DFT results

Task: estimate the DFT (PBEsol) result for C at the Σ17 [001] (530) STGB in W (bcc) (number of solute atoms per unit GB area = 1.14 nm⁻²) (remark: the same calculation in r2SCAN missed its lab check).
Answer: segregation energy from its most stable site in bulk W (negative if bound) (most stable site) -2.73 eV

Task: estimate the RPBE//rev-vdW-DF2 result for the reaction SiF* → F* + Si* on Si-terminated tetragonal WSi2(112) precovered with 12.1 O per nm² (1.24 nm² cell) (remark: not checked against measurements; the surface itself rearranges; the layer rearranges into a higher form than its reference, and a lower one may exist; an adsorbed state may be short-lived; may include a further rebuilding of the surface).
Answer: reaction energy (each species adsorbed separately) -0.38 eV

Q: What does r2SCAN molecular dynamics give for the recoil ejection of HfF from the surface of amorphous HfO2 loaded with 0.8 nm⁻² HF, starting from the bare surface (centre-of-mass kick of 27.29 eV on HfF along the outward normal, anchored by 5 Hf-O bonds, Hf 2.00 Å under the highest atom, 1.19 nm² cell, 0 K, one trajectory, fragment defined as the kicked atoms plus attached ligands, excluding any that came off) (remark: a learned potential made the glass)?
A: The magnetic moment within the departing fragment's atomic spheres (at 91.3 fs) is 0.00 μB, the magnetic moment within the departing fragment's atomic spheres (at 110.8 fs) is 0.00 μB, the magnetic moment within the departing fragment's atomic spheres (at 128.8 fs) is 0.00 μB, the magnetic moment within the departing fragment's atomic spheres (at 149.8 fs) is 0.00 μB, the magnetic moment within the departing fragment's atomic spheres (at 170.8 fs) is 0.00 μB and the magnetic moment within the departing fragment's atomic spheres (at 194.8 fs) is 0.00 μB.

Q: What does ωB97M-V/C-PCM//B3LYP-D4 with no outer waters give for [Ti(H3SiO4)(OH)5]²⁻(aq) + H4SiO4(aq) ⇌ [TiO(H3SiO4)2(OH)2]²⁻(aq) + 2 H2O (ligand, in any protonation state: silicate) (remark: not checked against measurements, and ωB97M-V/SMD's mean absolute error on binding constants is 9.3 log units)?
A: The log10 of the equilibrium constant at 25 °C is 9.2.